Simulation summary

r²SCAN+rVV10 predicts that Mg-doped wurtzite BeO with Mg on 4.17% of cation sites (zero pressure, single Be₄₆Mg₂O₄₈ SQS realization, uniform (no nucleation or domain walls) switching through the layered hexagonal structure) has a transition-state volume per cation of 16.19 Å³, an axial ratio c/a at the transition state of 1.870 and a calculated energy gap (at the transition state) of 6.5 eV.

r²SCAN predicts that F on O's site next to a vacancy of O in cubic Sc2O3 (Ia-3) (charge -3) (remark: such values missed their lab check, which had only other elements) has an initial-state ΔBE(Sc 2p) vs. defect-free crystal (single atom at r = 3.7 Å from defect center) of -1.31 eV, an initial-state ΔBE(Sc 2p) vs. defect-free crystal (single atom at r = 4.1 Å from defect center) of -1.12 eV, an initial-state ΔBE(Sc 2p) vs. defect-free crystal (single atom at r = 4.4 Å from defect center) of -1.27 eV, an initial-state ΔBE(Sc 2p) vs. defect-free crystal (single atom at r = 4.6 Å from defect center) of -1.13 eV and an initial-state ΔBE(Sc 2p) vs. defect-free crystal (single atom at r = 5.4 Å from defect center) of -1.16 eV.

GGA-PBEsol predicts that the band of the bend of GeH bonded to three Ge (2 modes per cell) at the reacting site after the step GeH4(g) → GeH3* + H* (at the two atoms of one dimer (bare Ge and bare Ge)) on clean Ge(001)-2×1 (2.6 nm² cell) (remark: not checked against measurements; the product may have lower forms) has an out-of-plane IR intensity per cell of 0.3 km/mol.

harmonic transition-state theory on RPBE//rev-vdW-DF2 gives the reaction cyclo[CCHCH2CHCCHCH2CH]* + O* → cyclo[CCCH2CHCCHCH2CH]* + OH* on Pt(111) a lg(kf/s⁻¹) at 200 °C, site-normalised, unit coverages of -1.1, a lg(kf/s⁻¹) at 300 °C, site-normalised, unit coverages of 1.5, a lg(kf/s⁻¹) at 400 °C, site-normalised, unit coverages of 3.3 and a log10(k_rev/s⁻¹) at 300 °C, per site at unit coverages of 2.9.

HSE06-D3//r²SCAN+rVV10 gives ZrCl₄ on fluorine-treated MgO(111), bridging F density 13.1 nm⁻² (undissociated, 1.09 molecules/nm²) (remark: not checked against measurements) an adsorption energy, defined as E(adsorbate/surface) − E(surface) − E(free adsorbate) of -0.66 eV.

PBEsol on rescaled r²SCAN geometries predicts that the Co-Ti complex formed by replacing two Cu atoms with one Co and one Ti in cubic Cu (Fm3̄m) (supercell of 108 sites, pair distance 3.60 Å, ideal sites 3.57 Å apart, 4 shared host neighbours) (remark: the same calculation in r2SCAN missed its lab check on indium's pairs in Cu and Ag) has a binding energy Eb (positive values indicate an attractive interaction) of 0.051 eV.

ωB97X-D3(BJ) predicts that the reactant complex of the gas-phase protolysis WO(OH)3F + H2O → WO(OH)4 + HF (singlet) has a H-F bond distance (bond that forms during the reaction) of 2.68 Å and a H-F Mayer bond order (bond formed by the reaction) of 0.00.

harmonic transition-state theory on r²SCAN+rVV10//rev-vdW-DF2 predicts that the WF₆ + Al → WF₅ + AlF reaction with all species adsorbed on W(110) (remark: the same calculation in rev-vdW-DF2 missed its lab check on barriers; the saddle is only one stage's, and another may be higher; DFT didn't follow the whole path) has a log10(k_rev/s⁻¹) at 300 °C, per site at unit coverages of -15.8.